Simulation summary

hybrid DFT (HSE06) gives Cd3PClI2 (space group Pm) a formation energy from the elements of -0.68 eV per atom.